Computed values

wurtzite SiGe, (10$\bar{1}$0) slab, H-passivated thin film, t = 10.1 Å by DFT (PBEsol) => surface energy γ relative to the bulk crystal and gas-phase H$_2$ 0.243 J m⁻²
diamond-cubic Ge, (111) slab, H-passivated thin film, t = 6.7 Å by DFT (PBE) => surface energy γ relative to the bulk crystal and gas-phase H$_2$ 0.287 J m⁻²
3C-SiC in F-43m, (110) surface, 6.2 Å film, hydrogen-capped by DFT (PBE) (remark: doubtful: it includes the strain energy of another functional's geometry) => surface energy γ relative to the bulk crystal and gas-phase H$_2$ -0.074 J m⁻²